Hf4C3O (R-3m) | DFT (r2SCAN) | shear modulus: 156 GPa | Young's modulus: 382 GPa